Q: What does transition-state theory on HSE06-D3(BJ)//r²SCAN+rVV10 give for the reaction Si-H* + TaCl5 → Si-Cl* + TaHCl4 (ligand's swap with surface hydrogen) on dimerized silicon (100)-(2×1) with one Si–H bond per dimer atom (periodic cell with a 1.18 nm² cross section) (remark: not checked against measurements)?
A: The log_10 k(400 °C) for barrier crossing by the adsorbed reactant (k in s⁻¹) is 4.6.

Q: What does transition-state theory on r²SCAN+rVV10 give for the reaction O-H* + WF6 → O-WF5* + HF (first ligand exchange) on hydroxylated monoclinic HfO2(-111), with 2.3 terminal OH and 2.3 bridging OH per nm² (1.31 nm² cell) (remark: this method missed its lab check on barriers; other bonds change too)?
A: The base-10 logarithm of the rate constant (s⁻¹) at 100 °C, with the adsorbed state as the initial state is 0.0, the base-10 logarithm of the rate constant (s⁻¹) at 200 °C, with the adsorbed state as the initial state is 2.9, the base-10 logarithm of the rate constant (s⁻¹) at 300 °C, with the adsorbed state as the initial state is 4.7 and the base-10 logarithm of the rate constant (s⁻¹) at 400 °C, with the adsorbed state as the initial state is 6.0.

Q: What does transition-state theory on RPBE//r²SCAN+rVV10 give for the reaction O-Co(C5H5)* + MeOH → O-Co(OMe)* + CpH (co-reactant's ligand exchange; following O-H* + CoCp2 → O-Co(C5H5)* + CpH; the grafted Co is bonded to one O and one OH of the surface) on hydroxylated α-cristobalite SiO₂(101) with 4.9 single silanols per nm² (1.63 nm² slab cell) (remark: r2SCAN+rVV10 missed its lab check on barriers; a spin crossing wasn't calculated; its electronic state is in doubt; the reference surface isn't in its lowest form; the reference surface relaxed to a lower form)?
A: The base-10 logarithm of the rate constant (s⁻¹) at 100 °C, with the adsorbed state as the initial state is -5.0, the base-10 logarithm of the rate constant (s⁻¹) at 200 °C, with the adsorbed state as the initial state is -1.3, the base-10 logarithm of the rate constant (s⁻¹) at 300 °C, with the adsorbed state as the initial state is 1.2 and the base-10 logarithm of the rate constant (s⁻¹) at 400 °C, with the adsorbed state as the initial state is 2.9.

Q: What does transition-state theory on HSE06-D3(BJ)//r²SCAN+rVV10 give for the reaction O-H* + O-Zr(OH)3* → (O)2Zr(OH)2* + H2O (condensation; following O-H* + ZrCl4 → O-ZrCl3* + HCl and then O-ZrCl3* + H2O → O-ZrCl2(OH)* + HCl and then O-ZrCl2(OH)* + H2O → O-ZrCl(OH)2* + HCl and then O-ZrCl(OH)2* + H2O → O-Zr(OH)3* + HCl; the grafted Zr is bonded to one O and two OH of the surface) on hydroxylated α-Al₂O₃(0001) (15.3 bridging OH nm⁻²) (periodic cell with a 1.37 nm² cross section) (remark: not checked against measurements; the products lie above the transition state)?
A: The log10 of the barrier-crossing rate constant (k in s⁻¹) at 100 °C is 5.6, the log10 of the barrier-crossing rate constant (k in s⁻¹) at 200 °C is 7.3, the log10 of the barrier-crossing rate constant (k in s⁻¹) at 300 °C is 8.3 and the log10 of the barrier-crossing rate constant (k in s⁻¹) at 400 °C is 9.1.

Q: What does transition-state theory on rev-vdW-DF2//r²SCAN+rVV10 give for the etch step (*Ge)GeI3 → *GeI + GeI2(g) (GeI2 leaving; once the site has reacted with 2 HI) on dimerized Ge(100)-(2×1) with one terminal Ge-H bond per dimer atom (periodic slab with a lateral area of 1.28 nm²) (remark: r2SCAN+rVV10 missed its lab check on barriers; the products lie above the transition state; this method's largest rise lies between other states)?
A: The log10 of the barrier-crossing rate constant in s⁻¹ at 25 °C is 7.3, the log10 of the barrier-crossing rate constant in s⁻¹ at 250 °C is 9.7 and the log10 of the barrier-crossing rate constant in s⁻¹ at 600 °C is 11.0.

Task: estimate the transition-state theory on r²SCAN+rVV10 result for the reaction SiH3CH3(g) → SiH2CH3* + H* (dissociative adsorption; SiH2CH3 goes to the Ge atom and H to the Si atom) at the two atoms of one dimer (bare Si and bare Ge) on clean Si₀.₅Ge₀.₅(001)-(2×1) strained to Si (−2.0%) (2.36 nm² slab cell) (remark: this method missed its lab check on barriers; one random arrangement of the alloy).
Answer: base-10 logarithm of the rate constant (s⁻¹) at 800 °C, with the adsorbed state as the initial state 10.7 and base-10 logarithm of the rate constant (s⁻¹) at 1000 °C, with the adsorbed state as the initial state 11.1

Q: What does transition-state theory on RPBE//r²SCAN+rVV10 give for the reaction CH3* + H* → CH4(g) (recombinative desorption) at two top atoms that face each other across a trough (In-CH3 and N-H) on otherwise clean InN(101̄0) surface (1.61 nm² slab cell) (remark: r2SCAN+rVV10 missed its lab check on barriers)?
A: The log10(k/s⁻¹) at 400 °C is 1.5, the log10(k/s⁻¹) at 550 °C is 3.6 and the log10(k/s⁻¹) at 700 °C is 5.1.

Task: estimate the transition-state theory on RPBE//r²SCAN+rVV10 result for the etch step (*N)2(*NH)SiF + HF(g) + H2O(g) → (*N)(*NH)SiF2 + *NH + H2O(g) (HF breaking the Si-N back bond (to *N), with H2O as the proton's relay) on β-Si₃N₄(0001) with a mixed termination of 6.0 NH and 6.0 F per nm² (periodic slab with a lateral area of 1.50 nm²) (remark: r2SCAN+rVV10 missed its lab check on barriers).
Answer: log10 of the forward rate constant (s⁻¹) at 25 °C, starting from the adsorbed reactant -13.5 and log10 of the forward rate constant (s⁻¹) at 250 °C, starting from the adsorbed reactant -3.3

Task: estimate the transition-state theory on RPBE//r²SCAN+rVV10 result for the reaction GaMe3 → GaMe2* + Me* (dissociative adsorption) on clean wurtzite ZnO(101̄0) surface (1.34 nm² slab cell) (remark: r2SCAN+rVV10 missed its lab check on barriers; a lower path may exist).
Answer: base-10 logarithm of the rate constant (s⁻¹) at 100 °C, with the adsorbed state as the initial state 5.2, base-10 logarithm of the rate constant (s⁻¹) at 200 °C, with the adsorbed state as the initial state 6.8, base-10 logarithm of the rate constant (s⁻¹) at 300 °C, with the adsorbed state as the initial state 7.8 and base-10 logarithm of the rate constant (s⁻¹) at 400 °C, with the adsorbed state as the initial state 8.5

Task: estimate the transition-state theory on rev-vdW-DF2//r²SCAN+rVV10 result for the reaction O-H* + SnBr4 → O-SnBr3* + HBr (first ligand exchange) on hydroxylated rutile SnO₂(110) with 4.7 on-top OH and 4.7 bridging OH per square nanometre (1.29 nm² slab cell) (remark: r2SCAN+rVV10 missed its lab check on barriers; a lower path may exist; sensitive to the slab's thickness).
Answer: base-10 logarithm of the rate constant (s⁻¹) at 300 °C, with the adsorbed state as the initial state 3.8 and base-10 logarithm of the rate constant (s⁻¹) at 400 °C, with the adsorbed state as the initial state 5.2

Q: What does transition-state theory on r²SCAN+rVV10 give for the reaction AsH2C(CH3)3(g) + CH3* → AsHC(CH3)3* + CH4(g) (exchange with a surface group; the molecule's H atom bonds to the surface group's C atom, and the rest of the molecule stays on the surface) at a surface In atom on otherwise clean InAs(110) surface (H adsorbed on a neighbouring As atom, 1.57 nm² slab cell) (remark: not checked against measurements)?
A: The base-10 logarithm of the rate constant (s⁻¹) at 400 °C, with the adsorbed state as the initial state is 4.9, the base-10 logarithm of the rate constant (s⁻¹) at 550 °C, with the adsorbed state as the initial state is 6.2 and the base-10 logarithm of the rate constant (s⁻¹) at 700 °C, with the adsorbed state as the initial state is 7.2.

Task: estimate the transition-state theory on HSE06-D3(BJ)//r²SCAN+rVV10 result for the reaction AsH2C(CH3)3(g) → AsHC(CH3)3* + H* (dissociative adsorption; AsHC(CH3)3 goes to the In atom and H to the P atom) at two top atoms that face each other across a trough (bare In and bare P) on clean InP(110) slab (periodic cell with a 1.47 nm² cross section) (remark: r2SCAN+rVV10 missed its lab check on barriers).
Answer: log_10 k(400 °C) for barrier crossing by the adsorbed reactant (k in s⁻¹) 9.9, log_10 k(550 °C) for barrier crossing by the adsorbed reactant (k in s⁻¹) 10.5 and log_10 k(700 °C) for barrier crossing by the adsorbed reactant (k in s⁻¹) 10.8